Computed values

Within MACE-MPA-0 (machine-learned potential), a neutral C vacancy (next to 3 V and 3 Zr) in ZrV3C4 in R-3m (32-atom cell, from the pure elements) is found to have a formation energy of -0.22 eV. The (110) surface of BaYPt2 in P4/mmm (7.5 Å film) was studied in PET-OMAD-S (machine-learned potential), where its surface energy equals 0.72 J/m². The (001) surface of orthorhombic FeCo<sub>5</sub>Ga<sub>6</sub> in Immm (12.0 Å thin film) was studied in GGA-PBEsol, where its density of states within about 0.2 eV of the Fermi level equals 0.771 states/eV per atom. Within r²SCAN, a Li<sub>Na</sub> center in triclinic Na<sub>2</sub>Ba<sub>2</sub>UO<sub>2</sub>S<sub>4</sub> in P-1 (sublattice concentration 1/8) is found to have a lattice constant a of 6.416 Å, a lattice constant b of 6.682 Å, a lattice constant c of 6.765 Å, a mean distance from the doped site to its nearest neighbour of 2.154 Å and a change in volume per atom of -0.678 %. tetragonal MgPt<sub>2</sub> in I4<sub>1</sub>/amd was studied in r²SCAN, where its density of states within about 0.4 eV of the Fermi level equals 0.426 states/eV per atom. EuFe2Si2 in I4/mmm was studied in r²SCAN, where its density of states within about 0.2 eV of the Fermi level equals 0.879 states/eV per atom, its spin polarisation near the Fermi level equals 17.06 % and its largest spin moment on one atom equals 6.324 μB. Within BEEF-vdW, trigonal Y<sub>2</sub>CuAl<sub>3</sub> in P3m1 (remark: doubtful: it includes the strain energy of another functional's geometry) is found to have a formation energy of -0.45 eV per atom. Within vdW-DF-cx, a 2D form of monoclinic TaSn<sub>2</sub>S<sub>4</sub>Se<sub>2</sub> in Cm (2-layer) (remark: doubtful: the cells may differ in a second way, such as a distortion that only some of them made, so their differences needn't come from the stated change) is found to have a density of states within about 0.2 eV of the Fermi level of 0.213 states/eV per atom. Within GGA-PBEsol, AlBGa₃InP₆ in Cm is found to have a hole mass (harmonic mean over directions) of 0.241 m_e and an energy of mixing from InGa4BP6 and InAl4BP6 in the Cm structure of -0.707 meV/atom. Within PET-OMat-S (machine-learned potential), ZrTaNi4 in F-43m is found to have a Poisson's ratio (Hill average) of 0.341, a longitudinal speed of sound in a polycrystal of 5.130 km/s, a transverse speed of sound in a polycrystal of 2.519 km/s and an elastic Debye temperature of 354.5 K. A H<sub>i</sub>[0] center in hexagonal Ca<sub>3</sub>InN<sub>3</sub> in P6<sub>3</sub>/m (supercell size: 28 atoms, reference: pure elements) was studied in PBEsol+D3(BJ) (remark: doubtful: it includes the strain energy of another functional's geometry), where its formation energy equals -0.46 eV. Within GGA-PBEsol, tetragonal NbRhAl<sub>2</sub> in P4/mmm is found to have a calculated band gap of 0.00 eV. Within HSEsol, Hf<sub>2</sub>AlC MAX phase in P6<sub>3</sub>/mmc is found to have a calculated band gap of 0.00 eV. P substituting for Se in Sn3Ge4SeTe6 in R3m (1 in 4) was studied in HSE06 (remark: doubtful: it includes the strain energy of another functional's geometry), where its substitution energy equals 1.15 eV. A Sb<sub>S</sub> center (site 2 of 2) in rhombohedral Sc<sub>3</sub>InS<sub>6</sub> in R3 (sublattice concentration 1/24) was studied in HSE06, where its calculated widest gap near the Fermi level equals 1.193 eV, its calculated gap between filled and empty levels equals 1.193 eV, its net spin moment of the cell equals 1 μB and its largest spin moment on one atom equals 0.354 μB. Within GGA-PBEsol, a Mg<sub>Ba</sub>[0] center in trigonal Ba<sub>2</sub>Mg<sub>6</sub>Ga<sub>3</sub> in P31m (supercell size: 33 atoms, reference: pure elements) (remark: doubtful: the cell's symmetry or starting geometry may have kept it from a lower structure) is found to have a formation energy of 1.72 eV. Within LDA, the (111) surface of cubic Fe in Fm-3m (7.9 Å thin film) is found to have a density of states within about 0.2 eV of the Fermi level of 2.211 states/eV per atom. Within HSE06, Bi substituting for Cd in CsGdCdSe3 in Cmcm (1 in 6) is found to have a calculated widest gap near the Fermi level of 2.219 eV, a calculated gap between filled and empty levels of 0.535 eV, a net spin moment of the cell of 41 μB and a largest spin moment on one atom of 6.865 μB. Measurements on undoped CsGdCdSe3 (Cmcm) find a band gap of 2.6 eV (single crystal, (010) face). Within GGA-PBEsol, the (11-20) surface of rhombohedral KTlI<sub>2</sub> in R-3m (9.8 Å thin film) is found to have a surface energy of 0.16 J/m². tetragonal Pd<sub>7</sub>SnP<sub>2</sub>Te<sub>2</sub> in I4/mmm was studied in r²SCAN+SOC, where its density of states within about 0.4 eV of the Fermi level equals 0.382 states/eV per atom. A Mo<sub>V</sub> center in cubic VW in Pm-3m (sublattice concentration 1/16) was studied in HSE06, where its density of states within about 0.4 eV of the Fermi level equals 0.686 states/eV per atom. Within HSE06, a Pt<sub>Mg</sub>[0] center in orthorhombic MgHfPt<sub>2</sub>Bi<sub>2</sub> in Fdd2 (supercell size: 24 atoms, reference: pure elements) (remark: doubtful: it includes the strain energy of another functional's geometry) is found to have a formation energy of 2.54 eV. A V<sub>Bi</sub>[0] center in tetragonal Y<sub>5</sub>Bi<sub>4</sub>Te in I4/m (calculated in a cell of 30 atoms) was studied in HSE06, where its density of states within about 0.4 eV of the Fermi level equals 0.297 states/eV per atom. An Y<sub>Ca</sub> center (next to 10 Ag and 8 Zn) in orthorhombic Ca<sub>2</sub>Ag<sub>5</sub>Zn<sub>5</sub> in Pmmm (sublattice concentration 1/4) was studied in HSE06 (remark: doubtful: it includes the strain energy of another functional's geometry), where its substitution energy equals -0.16 eV.